First-principles data

| Compound | System | Functional | Remark | Binding energy (positive if bound) relative to 2 separate atoms of interstitial H 6.2 Å into the orthorhombic Hf0.5Zr0.5O2 (Fermi level at mid-gap of orthorhombic Hf0.5Zr0.5O2) [eV] | Binding energy (positive if bound) relative to 2 separate atoms of interstitial H 6.2 Å into the orthorhombic Hf0.5Zr0.5O2 (Fermi level at the CBM of orthorhombic Hf0.5Zr0.5O2) [eV] |
|---|---|---|---|---|---|
| O vacancy with added 2 H near the interface of orthorhombic Hf0.5Zr0.5O2(100) on amorphous SiO2 | 0.7 Å beyond interface 1, inside orthorhombic Hf0.5Zr0.5O2 | HSE06 hybrid DFT | one site in one model; not checked against measurements | 0.66 | 0.21 |